Calculated properties

We ran transition-state theory on optB88-vdW//r2SCAN+rVV10 on the reaction OMe* + SiMe3(NMe2) → NMe2* + SiMe3(OMe) (SiMe3(NMe2) = (dimethylamino)trimethylsilane) on α-cristobalite SiO2(101) with 4.9 OCH3 per nm² (1.63 nm² cell, gas at 10 Pa) (remark: r2SCAN+rVV10 missed its lab check on sticking probabilities; a lower, reacted state exists) and found that its lg(r_net / s⁻¹) per site, competing pathways excluded, T = 150 °C is -20.4, its lg(r_net / s⁻¹) per site, competing pathways excluded, T = 250 °C is -17.4, its lg(r_net / s⁻¹) per site, competing pathways excluded, T = 350 °C is -15.3 and its lg(r_net / s⁻¹) per site, competing pathways excluded, T = 450 °C is -13.8.